With r²SCAN, we obtain for Zn3N2 (#206) (300 K) a frequency at which the normalised accumulated lattice thermal conductivity for 100 nm crystallites reaches 50% of 57 1/cm and a frequency at which the normalised accumulated lattice thermal conductivity for 100 nm crystallites reaches 90% of 161 1/cm.
Calculations on Er2MgSe4 (#227) (600 K) with r²SCAN+rVV10 yield a frequency at which the normalised accumulated lattice thermal conductivity for 100 nm crystallites reaches 50% of 39 1/cm and a frequency at which the normalised accumulated lattice thermal conductivity for 100 nm crystallites reaches 90% of 108 1/cm.
Calculations on MoSeCl3 (C2/c) (at 300 K) with r²SCAN+U+rVV10 yield a frequency at which the normalised accumulated lattice thermal conductivity for 100 nm crystallites reaches 50% of 29 1/cm and a frequency at which the normalised accumulated lattice thermal conductivity for 100 nm crystallites reaches 90% of 98 1/cm.
With r²SCAN, we obtain for Ho2ZnS4 (#62) (600 K) a frequency at which the normalised accumulated lattice thermal conductivity for 100 nm crystallites reaches 50% of 39 1/cm and a frequency at which the normalised accumulated lattice thermal conductivity for 100 nm crystallites reaches 90% of 97 1/cm.